First-principles data

pristine Mo(110), Cl atom (in Cl3Hf; bonded to Hf) of the adsorbed product of the step HfCl4 → HfCl3* + Cl*, coverage 0.89 per nm² by r2SCAN+rVV10 (remark: the product may have lower forms) -> d_Cl-Hf 2.34 angstrom, vertical distance above the highest heavy atom of the adsorbate-free surface 4.0 angstrom
missing O atom near the interface of an Al<sub>2</sub>O<sub>3</sub> film on Si(001), 0.2 Å into the amorphous Al2O3 from interface 1, the upper (001) face of Si against Al2O3, at a site bonded to 1 Al + 2 Si by HSE06 (remark: one site in one model) -> spin-only total magnetic moment of the supercell, charge state 0 0.00 Bohr magnetons, R<sub>min</sub>(Si-Si) across the vacancy (charge 0) 2.46 angstrom
gaseous TiCpBr⁺, doublet, cation of: bromo(cyclopentadienyl)titanium by ωB97X-D3(BJ) -> smallest titanium–carbon internuclear separation (central atom to ligand) 2.254 angstrom, center-to-ligand d<sub>max</sub>(Ti–C) 2.320 angstrom, r(Ti-Br) 2.323 angstrom, θ(Br-Ti-Cp) 176 deg
low-cristobalite SiO<sub>2</sub>(101) (single-silanol coverage: 4.9 nm⁻²), band of the Hf-O stretch of OH bonded to Hf (the lower in wavenumber of 2 such; one mode per cell) at the reacting site after the step Hf-O-H* + SiCl4 → Hf-O-SiCl3* + HCl (earlier: HfCl4 binds at O-H and loses Cl as HCl, then H2O replaces the grafted group's Cl with OH, releasing HCl (three times)), 1.6 nm² cell by rev-vdW-DF2 (remark: such values missed their lab check in r2SCAN+rVV10; the product may have lower forms) -> vibrational frequency in the harmonic approximation 545 cm^-1
bare Co(0001), inhibitor layer of butylphosphonic acid (bound by BuPO3H2 → PC4H10O3* + ½ H2), 1.47 nm² cell by optB88-vdW//r2SCAN+rVV10 (remark: r2SCAN+rVV10 missed its lab check on layers' densities and losses) -> reaction energy per newly adsorbed molecule as the surface density rises from 0 to 0.7 molecules/nm² -1.49 eV, reaction energy per newly adsorbed molecule as the surface density rises from 0.7 to 1.4 molecules/nm² -2.25 eV, reaction energy per newly adsorbed molecule as the surface density rises from 1.4 to 2 molecules/nm² -2.63 eV, reaction energy per newly adsorbed molecule as the surface density rises from 2 to 2.7 molecules/nm² -2.10 eV, reaction energy per newly adsorbed molecule as the surface density rises from 2.7 to 3.4 molecules/nm² -1.72 eV, reaction energy per newly adsorbed molecule as the surface density rises from 3.4 to 4.1 molecules/nm² -1.86 eV
a shorted capacitor of tetragonal (P4mm) PbTiO3 (001) between SrO-ended SrRuO3(001) electrodes, 13 cation planes thick, ending in TiO2, cubic perovskite SrRuO3 strained to fit the film, abrupt single-domain model, polarity named as it started, planes counted from the interface that the polarization points away from by r2SCAN+rVV10 (remark: not checked against measurements; the film lost most of its polarization as it relaxed) -> average cation charge from Bader analysis in cation layer 7 2.33 e, average cation charge from Bader analysis in cation layer 8 1.44 e, average cation charge from Bader analysis in cation layer 9 2.33 e, average cation charge from Bader analysis in cation layer 10 1.44 e, average cation charge from Bader analysis in cation layer 11 2.33 e, average cation charge from Bader analysis in cation layer 12 1.44 e
ScCuSi [P-62m], r2SCAN structure by LAK -> ballistic-limit conductance per cross-sectional area, current crossing the (0001) plane 0.224 ×10¹⁵ S/m², ballistic-limit conductance per cross-sectional area, current crossing the (10-10) plane 0.134 ×10¹⁵ S/m², ballistic-limit conductance per cross-sectional area, current crossing the (11-20) plane 0.130 ×10¹⁵ S/m², ballistic-limit conductance per cross-sectional area, current crossing the (10-11) plane 0.202 ×10¹⁵ S/m²
Ti dopant on the Al sublattice at the (11-20)-plane 180° domain wall in wurtzite AlN, the armchair inversion boundary, charge +1, one defect per 107 Å² of wall by r2SCAN+rVV10 -> shortest titanium bond at the most stable domain-wall position 1.89 angstrom, Ti Bader charge at the energetically favored wall site 2.05 e, min. Ti bond length (preferred domain) 1.91 angstrom, q<sub>Bader</sub>(Ti) in the preferred domain 2.05 e
the gas-phase ion-pair formation e⁻ + Cu(allyl) → Cu⁻ + allyl⁺ + e⁻ by r2SCAN-D4//ωB97X-D3(BJ) (remark: not checked against measurements) -> thermochemical threshold at 0 K 8.85 eV
single Ti atom on freestanding 1H-NbS<sub>2</sub> monolayer with one S vacancy in the top S layer, where it lands from above by rev-vdW-DF2 -> Bader charge of Ti 1.01 e, Hirshfeld magnetic moment of Ti 0.00 Bohr magnetons, net spin moment 0 Bohr magnetons, shortest titanium–sulfur distance 2.29 angstrom, shortest titanium–niobium distance 2.74 angstrom
pristine Ru(0001), Ru atom (in C8H8O2Ru; bonded to 6 C, and to 2 Ru of the surface) of reacted tricarbonyl(1,3-cyclohexadiene)ruthenium (split into C8H8O2Ru (on Ru) and CO (on Ru)), coverage 0.99 per nm² by r2SCAN ΔSCF on r2SCAN+rVV10 geometries (remark: its lab check passed, but had no case like this; other products may be lower; less sure for a transition metal in a compound) -> Ru 3d5/2 binding energy (referenced to the Fermi level, calibrated to one measured line) 280.12 eV, ΔE<sub>B</sub>(Ru 3d5/2) relative to the substrate line 0.13 eV, initial-state term of ΔE<sub>B</sub>(Ru 3d5/2) relative to the substrate line -0.21 eV, final-state term of ΔE<sub>B</sub>(Ru 3d5/2) relative to the substrate peak 0.34 eV
interstitially incorporated H close to where the SiO<sub>2</sub> film meets the Si(001) substrate in model 3, 8.3 Å into the Si from interface 1, bonded to 2 Si at charge +1, bonded to 1 Si at charge -1 by HSE06 (remark: one site in one model; a metastable level; this method missed its lab check; includes rebonding) -> vertical charge transition level above the Si VBM (charge -1 → 0) 0.32 eV, Franck-Condon shift in the final state of the -1 → 0 charge transition 0.33 eV, mass-weighted displacement ΔQ between charge states 0 and -1 5.0 amu^½ Å
layered hexagonal (held flat) GaN with Sc on 16.7% of the cation sites, clamped to the wurtzite phase's (0001) plane at +3% biaxial strain, one quasi-random Ga40Sc8N48 cell by LDA (remark: the same calculation in HSE06 missed its lab check) -> calculated bandgap (counting any defect levels) 1.85 eV
Si0.5Ge0.5(100)-(2×1), with one H on each dimer atom versus amorphous SiO2 with 4.1 OH per nm², initial uptake of Si2H6 with no inhibitor, precursor at 10 Pa by transition-state theory on r2SCAN+rVV10 (no better than guessing on published processes) (remark: this method missed its lab check on sticking probabilities; first steps on ideal surfaces, not a film's selectivity; one patch of a glass that a learned potential made; the slab has a lower form; this approach missed its lab check on selectivity) -> log10 of the uptake rate on H-terminated SiGe over that on SiO2 (400 °C) -3.9, log10 of the uptake rate on H-terminated SiGe over that on SiO2 (500 °C) -3.3, log10 of the uptake rate on H-terminated SiGe over that on SiO2 (600 °C) -3.0
InGaZnO<sub>4</sub> (space group R3m) doped with 3.1×10²¹ cm⁻³ Ce on 25% of the Ga sites, crystal with Ga and Zn in separate layers, periodic array of neutral dopants, at the undoped r2SCAN lattice, no spin-orbit coupling by HSE06 on r2SCAN geometries (remark: not checked against measurements) -> ΔE<sub>VBM</sub> (doped minus undoped, host cores aligned) 0.002 eV, retained spectral weight at the valence band maximum (VBM) 86 %, percentage contribution of cerium to the valence band maximum (VBM) 0.6 %, minority-minus-majority spin splitting of the valence band maximum (VBM) 0.007 eV
Rh(CH<sub>2</sub>CHCH<sub>2</sub>)<sub>3</sub> + SiH<sub>2</sub>Cl<sub>2</sub> → Rh(CH<sub>2</sub>CHCH<sub>2</sub>)<sub>2</sub>(SiHCl<sub>2</sub>) + CH<sub>3</sub>CHCH<sub>2</sub> (silylation, gas phase) by transition-state theory with Eckart tunneling on ωB97M-V//ωB97X-D3(BJ) (remark: not checked against measurements) -> log10 k<sub>HPL</sub> at 100 °C (k in cm³/molecule/s) -19.5, log10 k<sub>HPL</sub> at 200 °C (k in cm³/molecule/s) -18.6, log10 k<sub>HPL</sub> at 300 °C (k in cm³/molecule/s) -18.0, log10 k<sub>HPL</sub> at 400 °C (k in cm³/molecule/s) -17.6
polar orthorhombic (Pca21) Hf0.75Zr0.25O2 with uncompensated vacancies on 3.12% of the O sites, stress-free, one quasi-random Hf24Zr8O62 cell, uniform polarization reversal through the tetragonal structure by PBEsol (remark: not checked against measurements; the band's highest image may be no saddle) -> activation barrier for ferroelectric switching 66.8 meV per formula unit
antipolar orthorhombic (Pbca) ZrO2 with Gd on 6.25% of the cation sites and compensating vacancies on 1.56% of the O sites, clamped to the polar phase's (111) plane at -2% biaxial strain, in its own lowest orientation, one quasi-random Zr30Gd2O63 cell by r2SCAN+rVV10 (remark: not checked against measurements; the polar phase is strongly distorted) -> energy relative to the polar orthorhombic Pca2_1 film -4.3 meV per formula unit
gas-phase dissociative electron attachment e⁻ + SiMe3(dmae) → SiMe2(dmae)⁻ + CH3, dmae: 2-dimethylaminoethoxo by ωB97M-V//ωB97X-D3(BJ) (remark: not checked against measurements) -> thermochemical threshold at 0 K 2.99 eV
Cl + Pd system (two neutral atoms in free space), lowest electronic state found, relative to the separate atoms by scalar-relativistic Hartree-Fock (remark: not checked against measurements) -> two-body interaction energy at 0.25 Å separation 8348.3 eV, two-body interaction energy at 0.3 Å separation 5553.1 eV, two-body interaction energy at 0.35 Å separation 3845.0 eV, two-body interaction energy at 0.4 Å separation 2677.4 eV, two-body interaction energy at 0.45 Å separation 1920.3 eV, two-body interaction energy at 0.5 Å separation 1415.8 eV
gas-phase ion-pair formation e⁻ + SeMeCl → SeMe⁺ + Cl⁻ + e⁻ by B2GP-PLYP-D3(BJ)//ωB97X-D3(BJ) (remark: not checked against measurements) -> thermochemical threshold at 0 K 7.84 eV
beta-silicon nitride, Au-for-Si substitution, net spin 1 μB at charge 0 and 0 μB at charge -1 by DD-r2SCAN (remark: the spin is unsure; such values missed their lab check) -> emission FWHM at 0 K for electron capture in charge state 0 0.48 eV, free-to-bound emission linewidth at 0 K (hole capture in charge state -1) 0.46 eV
gaseous CuCl(NCMe), name: (acetonitrile)chlorocopper by ωB97M-V//ωB97X-D3(BJ) -> Cl(3p) character of the hole left by vertical ionisation 54 %, Cu(3d) character of the hole left by vertical ionisation 43 %, rms radius of the hole orbital for vertical ionization 1.6 angstrom
indium atom replacing gallium in a free-standing GaSe monolayer by HSE06 (remark: a lower bound, as the guest's own compounds aren't counted; not checked against measurements) -> Ga-rich formation energy for charge state q = 0, with indium supplied from solid In 0.24 eV, Se-rich formation energy for charge state q = 0, with indium supplied from solid In -1.18 eV